Calculated properties

reaction TiCp2* + H* → Ti(Cp)* + CpH* on Si/Ti-terminated C54-TiSi2(131) (axes a < b < c)
functional: rev-vdW-DF2
remark: this method puts whole depositions too far uphill; an adsorbate's ring lies on the surface, and has nearly left its metal
surface reaction energy ΔE, each adsorbate in its own cell: 0.70 eV

TiTaN2 (titanium tantalum nitride) [I41/amd], Sb substituting for Ti, ordered alloy
functional: DFT (r2SCAN)
QTAIM atomic charge q(Sb): 2.16 e
local magnetic moment on Sb: 0 μB
defect relaxation volume: 9.8 Å^3
shortest antimony-nitrogen distance: 2.16 Å

amorphous In-Ga oxide (In:Ga = 2:1), O atom (bonded to 4 In; 3.10 Å from the defect) at an O vacancy holding one H (charge +1; as H on metal; the missing O was bonded to 4 In; nearest metals In at 2.0 Å, In at 2.2 Å, In at 2.3 Å, In at 2.6 Å and In at 3.6 Å)
functional: DFT (r2SCAN)
remark: such values missed their lab check; a learned potential made the glass
oxygen-17 quadrupolar coupling C_Q: 2.38 MHz
asymmetry ηQ of the quadrupole coupling tensor: 0.58

ZrSiO4 [I41/amd], La on Zr's site next to N on O's site, in its lowest form at each charge
functional: DD-r2SCAN
remark: the pair may not be bound; not checked against measurements
charge-state transition level (−1/−2) referenced to the VBM: 3.76 eV
pressure coefficient of the (-1/-2) transition level relative to the valence band maximum: 10 meV/GPa
∂(E_CBM − ε(-1/-2))/∂P: 17 meV/GPa

rock salt Zn0.67Mg0.33O with Hf on 4.17% of the cation sites and compensating vacancies on 4.17% of the cation sites, stress-free, one quasi-random Zn28Mg16Hf2O48 cell
functional: DFT (PBEsol)
remark: not checked against measurements
lattice parameter a: 4.265 Å

(01-12) InF3 surface, ligand transfer F* + HI → I* + HF, which hands I to a top In atom (originally bonded to 6 F), 1.17 nm² surface cell
functional: RPBE//r2SCAN+rVV10
remark: r2SCAN+rVV10 missed its lab check on barriers
Ea from the adsorbed state: 0.14 eV
saddle-point energy relative to the separated reactants: 0.28 eV
Ea,rev (from the adsorbed products): 0.92 eV

gas-phase dissociation TeMe(OtBu) → TeMe + OtBu
functional: r2SCAN-D4//ωB97X-D3(BJ)
remark: not checked against measurements
BDE at 0 K: 2.03 eV

near-interface V_Si in a SiO2/Si0.75Ge0.25(001) stack (Si0.75Ge0.25 strained to Si), 0.9 Å from interface 1 on the Si0.75Ge0.25 side, at a site with 2 O and 2 Si nearest neighbours
functional: hybrid DFT (HSE06)
remark: one site in one model; the defect moves or rebonds away from this site; this method missed its lab check
isotropic hyperfine coupling constant A_iso of the 29Si nucleus with the most spin density, charge state -1: -446.7 MHz

Si on Ga's site with added H near the interface of Al2SiO5 on GaN(0001), interface 1 (Al2SiO5 on Ga-polar GaN(0001)), 3.5 Å into the GaN
functional: HISS
remark: one site in one model; the passivant doesn't stay bonded at the defect; not checked against measurements
binding energy with respect to atomic H (positive = exothermic binding), q = +1 → +1: -0.92 eV
energy gain upon attaching an isolated hydrogen atom with the electron chemical potential at the VBM of GaN: 3.15 eV
H binding energy Eb (free-atom reference, positive if bound, EF at GaN midgap): 1.12 eV

gaseous Al(SiCl3)Cl2, name: dichloro(trichlorosilyl)aluminium
functional: binary-encounter-Bethe (BEB) theory on G0W0 levels//ωB97X-D3(BJ)
remark: not checked against measurements
peak position of the electron-impact ionization cross section: 67 eV

GaN(0001) with every outermost Ga singly capped (NH2:NH3 = 3:1), after adsorptive uptake of 1.0 HF nm⁻², removal of one surface atom as NH3(g), 1.05 nm² surface cell
functional: RPBE//r2SCAN+rVV10
remark: not checked against measurements; an upper bound; the polar slab has an unscreened field
ΔE_removal at the most favorable site found, with any ligands drawn from the surface: 0.01 eV

the reaction H2O2* → OOH* + H* on Ir(111) precovered with 1.9 hfac per nm², 1.61 nm² cell, hfac: hexafluoroacetylacetonate
functional: rev-vdW-DF2
remark: this method missed its lab check on clean surfaces' barriers; an adsorbed state may be short-lived; the barrier may be far too high, as the path may not begin at the reactant's lowest pose; only an estimate, as no saddle converged; a reactant or product has no intact minimum; further bonds break past the saddle
ETS − EIS, with the adsorbed reactant as initial state: 0.66 eV

HZO [Pc], W substituting for Hf complexed with Sr substituting for Hf, chemically ordered alloy, most stable configuration at every charge state
functional: DD-r2SCAN
remark: not checked against measurements
charge-state transition level (0/−1) referenced to the VBM: 3.72 eV
pressure coefficient of the (0/-1) transition level relative to the valence band maximum: 8 meV/GPa
∂(E_CBM − ε(0/-1))/∂P: 6 meV/GPa

gaseous nHexNH2, name: hexylamine
functional: binary-encounter-Bethe (BEB) theory on G0W0 levels//ωB97X-D3(BJ)
remark: not checked against measurements
σ_ion (total, electron impact, 70 eV): 20.4 Å²
σ_ion (total, electron impact, 100 eV): 19.8 Å²
σ_ion (total, electron impact, 200 eV): 15.6 Å²
σ_ion (total, electron impact, 500 eV): 9.09 Å²
σ_ion (total, electron impact, 1000 eV): 5.49 Å²

Ta2AlC (tantalum aluminum carbide) [P63/mmc], Cd substituting for C
functional: DFT (r2SCAN)
local magnetic moment on Cd: 0 μB
defect relaxation volume: 21.8 Å^3
shortest cadmium-tantalum distance: 2.48 Å
shortest cadmium-carbon distance: 3.09 Å

θ-Al2O3 [C2/m], Mg on Al's site, charge 0, spin 1/2, on the Al site with 6 O at a mean 1.93 Å, about C1 symmetry, nucleus: O with 2 Al at 1.72 to 1.73 Å and 1 Mg at 1.96 Å, 2.85 Å from the atom with the most spin
functional: r2SCAN on HSE06 geometries
remark: HSE06, which gave the structure, may spread the hole too far
¹⁷O CQ: 2.34 MHz
Voronoi atomic spin population ρ: 0.060 electrons

a shorted capacitor of wurtzite Al0.67Sc0.33N (0001) between Ti-ended TiN(111) electrodes, 8 cation planes thick, ordered alloy with zigzag chains of the rarer cation, rock-salt TiN strained to fit the film, abrupt single-domain model, with 1/3 H added for each outermost cation at its top interface, polarized toward the top interface
functional: RPBE on r2SCAN+rVV10 geometries
remark: not checked against measurements; the electrode is strained by up to 5.6%
electric field across the film thickness (negative when opposing the polarisation): 4.1 MV/cm

pristine (111) facet of Ag, ordered monolayer of the phosphonic acid C6H7O3P (R-PO(OH)2 → RPO3H* + ½ H2, R = phenyl)
functional: rev-vdW-DF2
remark: this kind of calculation missed its lab check
energetically most favorable coverage on a per-molecule basis (out of 3.47, 3.97 and 4.63): 4.63 molecules/nm²

rhombohedral Bi2Se3 [R-3m], P on Bi's site
functional: r2SCAN+rVV10
phosphorus Bader net charge at a total defect charge of 0: 0.42 e

Zr(N(CH3)2)4/SiH3N(CH3)2 thermal ALD of ZrSi2 on the Si-terminated ZrSi2(021) surface (axes c < a < b), doses: 10 Pa for 2 s then 100 Pa for 10 s, with 5 s purges
functional: a mean-field microkinetic model on rev-vdW-DF2 (worse than guessing on published processes)
remark: this model missed its lab check; growth from the precursor alone may be false; the model has no sink for the precursor's carbon, so any that stays limits growth; self-limited growth, with solid C favoured; the precursor alone deposits more if its residues can form a compound; not yet steady; growth that counts as self-limited may still rise with the dose
net Si loading per cycle at T = 400 °C: 2.3 atoms/nm²
net Zr loading per cycle at T = 400 °C: 1.1 atoms/nm²

SnF4(001), reaction Sn(CH3COO)4* → Sn vacancy + Sn(CH3COO)4(g) at a top Sn atom (originally bonded to 6 F), 1.65 nm² cell
functional: HSE06-D3(BJ)//r2SCAN+rVV10
remark: not checked against measurements
desorption energy of the etching product: 3.89 eV

gas-phase protolysis Ru(acac)2(CO)2 + N2H4 → Ru(NH2NH)(acac)(CO)2 + Hacac, Hacac: acetylacetone (enol), acac: acetylacetonate
functional: PBE0-D3(BJ)//ωB97X-D3(BJ)
remark: the same calculation in ωB97M-V missed its lab check on transition metals' reaction enthalpies
heat of reaction ΔH at 298 K: 56.5 kJ mol⁻¹

In2O3(111) (bixbyite, clean surface), N atom (bonded to 2 H and C, and to In of the surface; donating an H bond to O) of intact adsorbed aniline, θ = 0.56 nm⁻²
functional: r2SCAN ΔSCF on r2SCAN+rVV10 geometries
remark: not checked against measurements
ΔEB(N 1s) relative to N bound to 2 H and C in aniline vapor: 0.15 eV
initial-state part of the N 1s shift (relative to N bonded to 2 H and C in gaseous aniline): 1.71 eV
final-state (screening) part of the N 1s shift (relative to N bonded to 2 H and C in gaseous aniline): -1.56 eV

a-InZnO (In:Zn = 1:1), O atom (neighbours Zn at 1.98 Å (which has 4 O), Zn at 1.98 Å (3 O), Zn at 2.08 Å (6 O), In at 2.23 Å (6 O); 2.5 Å from the defect) at an O vacancy holding one H (charge -1; as H on metal; the missing O was bonded to 1 In and 3 Zn; nearest metals Zn at 2.2 Å, Zn at 2.2 Å, Zn at 2.2 Å, In at 2.3 Å and Zn at 2.7 Å)
functional: LAK on r2SCAN geometries
remark: such values missed their lab check; a learned potential made the glass; it may ionize in a larger cell; metals trap two of the electrons, and in HSE06 such forms are almost never as stable as charge +1
oxygen-17 quadrupolar coupling C_Q: 2.76 MHz
asymmetry ηQ of the quadrupole coupling tensor: 0.70